Computed values

Compound, Space group, System, Theory, Energy of formation [eV per atom]
CLi3MgO7P, "P-1, no. 2", -, HSE06, -2.32
In3C5F5, P1, -, r2SCAN+rVV10, -1.43
scandium indium oxide ScIn5O4, "R-3m, no. 166", -, r2SCAN, -1.69
praseodymium zinc tungsten nitride PrZn3WN5, "P6_3mc, no. 186", -, r2SCAN, -0.47
SnMoSe5, P1, -, r2SCAN+rVV10, -0.49
MgSc2TaS6, C2/m, -, r2SCAN+rVV10, -1.78
copper vanadium oxide Cu2VO5, "Cmcm, no. 63", -, r2SCAN, -1.38
zirconium molybdenum nitride ZrMo2N4, "C2/c, no. 15", -, r2SCAN, -0.91
titanyl nitrate (TiO(NO3)2), "C2, no. 5", -, r2SCAN+rVV10, -1.14
zirconium vanadium germanide ZrVGe2, "P4/nmm, no. 129", -, r2SCAN, -0.62
sodium indium aluminum selenide NaIn3Al4Se8, "P1, no. 1", -, r2SCAN+rVV10, -0.89
NbSe4, P4/mcc, -, r2SCAN, -0.60
calcium scandium aluminum antimonide Ca3ScAlSb4, "Pnnm, no. 58", -, r2SCAN, -0.98
ruthenium germanide Ru2Ge, "Pnma, no. 62", -, r2SCAN, -0.08
Cu2Se3, Pnnm, -, r2SCAN+rVV10, -0.09
PdV2S4, C2/m, -, r2SCAN, -0.95
Y2MoO6, C2/c, no spin, r2SCAN, -3.21
magnesium iron indium nitride Mg3FeInN4, "P6_3mc, no. 186", -, r2SCAN, -0.52
titanium molybdenum nitride TiMo2N4, "Pnnm, no. 58", -, r2SCAN, -1.03
scandium chromium arsenide ScCr2As2, "I4/mmm, no. 139", -, r2SCAN+rVV10, -0.50
ZrTiVMn3, P63mc, -, r2SCAN, -0.15
intermetallic Nb3Ni, "Pm-3n, no. 223", -, r2SCAN, -0.07
bismuth zinc oxide Bi2ZnO6, "P4_2/mnm, no. 136", -, r2SCAN, -1.05
Al3CO2, "P2_1/c, no. 14", -, r2SCAN+rVV10, -1.90
AgBi2O6Sb, "Pbcn, no. 60", -, r2SCAN+rVV10, -1.32
magnesium manganese oxide Mg2Mn3O8, "R-3m, no. 166", -, HSE06, -2.03
niobium sulfide Nb2S5, "Pmma, no. 51", -, r2SCAN+rVV10, -1.06
AlN5Si3, "P2_1/c, no. 14", -, r2SCAN, -1.31
gold molybdenum nitride AuMoN, "P4/nmm, no. 129", -, r2SCAN, -0.07
scandium silicide Sc4Si, "Pbcm, no. 57", -, r2SCAN, -0.33
manganese palladium boride Mn22PdB6, "Fm-3m, no. 225", -, r2SCAN, -0.17
yttrium iron carbide Y2FeC, "C2/m, no. 12", -, r2SCAN, -0.07